Simulation summary

r2SCAN+rVV10 run on hydroxylated α-Al2O3(0001) termination with 15.3 μ-OH/nm², surface O atom (bonded to H and 2 Al, and to Al of the adsorbate; donating 2 H bonds to O; level with the adsorbate-free surface's top heavy atom) beside the adsorbed product of the step O-AlMe(OiPr)* + H2O2 → O-Al(OMe)(OiPr)* + H2O (earlier: AlMe2(OiPr) monomer binds at O-H and loses Me as CH4), coverage 0.73 per nm² (remark: the product may have lower forms) finished: interatomic distance between bonded O and H atoms = 0.98 Å, minimum O–Al bond length = 1.86 Å, distance from O to its farthest bonded Al neighbor = 1.95 Å, oxygen–aluminum bond distance to the adsorbate = 2.23 Å, minimum hydrogen–acceptor distance in hydrogen bonds donated to oxygen = 2.00 Å
r2SCAN+rVV10 run on bare monoclinic ZrO2(-111), surface O atom (bonded to H and 2 Zr; donating an H bond to S; 0.1 Å above the adsorbate-free surface's top heavy atom) beside reacted BuSH (split into C4H9S (on Zr) and H (on O)), coverage 0.75 per nm² (remark: other products may be lower) finished: interatomic distance between bonded O and H atoms = 0.97 Å, minimum O–Zr bond length = 2.16 Å, distance from O to its farthest bonded Zr neighbor = 2.19 Å, H-bond distance between its own H and the accepting S atom = 2.44 Å